At the r²SCAN level, Heusler Ni2TiGa in Fm-3m shows a Ni 3d PDOS at E_F (states/eV/Ni atom) of 0.81, a Ti 3d PDOS at E_F (states/eV/Ti atom) of 1.17, a Ga 4s PDOS at E_F (states/eV/Ga atom) of 0.026 and a Ga 4p PDOS at E_F (states/eV/Ga atom) of 0.35. At the r2SCAN+rVV10 level, C10H13NO in P2_1 shows a C 2p electron count per atom (filled states) of 2.9, a mean energy of the filled carbon 2p states measured from the valence band edge of -4.07 eV, a H 1s electron count per atom (filled states) of 0.7, a mean energy of the filled hydrogen 1s states measured from the valence band edge of -4.94 eV, an O 2p electron count per atom (filled states) of 4.7 and a mean energy of the filled oxygen 2p states measured from the valence band edge of -2.24 eV. At the r2SCAN with spin–orbit coupling level, FeZr6Br14 in Cmce shows a SOC-induced valence-band spin splitting of 0.00 meV, a coefficient α of the SOC-induced valence-band spin splitting of 0.00 eV Å, a CB spin splitting of 0.00 meV and a spin-splitting coefficient α_CB of 0.00 eV Å. According to r²SCAN, Sm2Pd2In intermetallic in P4/mbm has a real part of the dielectric constant at a wavelength of 633 nm of -0.93 and an imaginary part of the dielectric constant at a wavelength of 633 nm of 15.